Computed values

formula; space group; system; theory; result
NiGe; P6/mmm, hexagonal; -; r²SCAN; density of states within about 0.4 eV of the Fermi level 0.590 states/eV per atom
AuIn2; I4/mcm; -; GGA-PBEsol; density of states within about 0.4 eV of the Fermi level 0.363 states/eV per atom
Fe3Pd4Ni; I4/mmm; -; r²SCAN; "density of states within about 0.4 eV of the Fermi level 0.654 states/eV per atom; spin polarisation near the Fermi level -60.89 %; largest spin moment on one atom 3.470 μB; orbital moment of the most magnetic element 0.055 μB"
Gd₄BiSbO₄; P4/mmm, tetragonal; periodic 1/1 multilayer; r²SCAN; "density of states within about 0.4 eV of the Fermi level 0.135 states/eV per atom; spin polarisation near the Fermi level -2.59 %; shear modulus (Hill average) 34.72 GPa; Young's modulus (Hill average) 90.01 GPa; largest spin moment on one atom 6.915 μB; Poisson's ratio (Hill average) 0.296"